compound	space group	system	theory	remark	theoretical lowest direct bandgap [eV]
tetragonal Li4BaN2 (110)	I41/amd	6.8-Å-thick slab	DFT (PBEsol)	doubtful: the gap is so narrow that the bands may be crossed or inverted	0.148